formula  symmetry  method  result
BaAl$_2$GeS$_6$  P1  r2SCAN  incompressibility 36 GPa
Na2LiAs2  C2/m  r2SCAN  unscreened free-carrier plasma energy ħω_p 2.93 eV; minimum principal-axis bare plasma energy ħω_p,min 2.05 eV; lowest plasmon frequency 1.71 eV; extent of the optically clear region above the plasmon energy 0.41 eV; fraction of incident sunlight absorbed by an opaque specimen 67 %; visible light transmittance of a 10 nm film 66 %